DFT results

Calculations on Ba2LaTaO6 (R-3) with GW (G0W0 from HSE06) yield a calculated direct gap E_g,dir of 5.717 eV.
With PBEsol, we obtain for tetragonal Zr3SnO8 (I-42m) a direction-averaged optical dielectric constant of 5.465, a polarization-averaged long-wavelength refractive index of 2.338 and an optical anisotropy Δn (n_e − n_o) of -0.111.
Calculations on monoclinic Bi2OSe2 (C2/m) with r2SCAN+D3(BJ) yield an E_form of -0.71 eV per atom.
Calculations on rhombohedral ordered Hg0.2Zn0.8S0.2Te0.8 (R3m) (-0.5% uniaxial strain parallel to [1-100]) with r2SCAN50+SOC yield a calculated direct gap E_g,dir of 2.658 eV, an E_strain of 0.136 meV atom⁻¹ and a longitudinal stress in uniaxial tension (+) or compression (−) of -0.321 GPa.
With PBEsol, we obtain for trigonal Sc3HfGa2C2 (P3m1) a C33 of 203.2 GPa, a C44 of 58.82 GPa, a Poisson's ratio ν_H in the Hill approximation of 0.233, a polycrystalline longitudinal sound velocity of 5.758 km s⁻¹, a polycrystalline transverse sound velocity of 3.399 km s⁻¹ and a Debye temperature Θ_D from the average sound velocity of 440.4 K.
Calculations on orthorhombic SrNiGeZn2 (Cmcm) with r²SCAN (remark: without LO-TO splitting) yield an ω_max(Γ) of 249 cm^-1.
With HSE06, we obtain for Mg3Zn2S5 (R-3m) a minimum optical phonon frequency ω_min at the Γ point (imaginary modes negative) of 64.98 cm^-1.
With SevenNet-l3i5 (machine-learned potential), we obtain for Y2Cu2GeSn (P-6m2) (remark: without LO-TO splitting) an ω_max(Γ) of 223 cm^-1.
With PBEsol, we obtain for orthorhombic ordered GaP0.75As0.25 (Amm2) a minimum optical phonon frequency ω_min at the Γ point (imaginary modes negative) of 65.69 cm^-1, a mean κ_lat (T = 300 K) of 40.53 W/m·K and a mean phonon thermal conductivity κ_ph at 300 K, excluding phonon-isotope scattering of 41.87 W/m·K.
Calculations on SnPbGe2 (Pmc21) (+1.6% biaxial strain in the (001) plane) with PET-OMAD-S (machine-learned potential) yield a minimum optical phonon frequency ω_min at the Γ point (imaginary modes negative) of 23.44 cm^-1.
Calculations on rhombohedral ordered Cd0.5Zn1.5GeO4 (R-3m) with PBEsol (remark: doubtful) yield a static dielectric constant of 13.5.
With RS-DDH, we obtain for rhombohedral ordered Cs2S0.5Se0.5 (R-3m) a calculated direct gap E_g,dir of 3.853 eV.